DFT results

ωB97M-V/SMD//B3LYP-D4 run on cleavage of the Si–O bond of a Si(OH)2-O unit in the ring cluster Si(OH)2O(SiH2O)4 (modelling SiO2) by H3PO4 in aqueous solution, with 3 extra explicit water molecules and 1 M etchant, via an associative route (remark: this method missed its lab check) finished: electronic energy of the first intermediate relative to the separated reactants (adduct) = -27.3 kJ/mol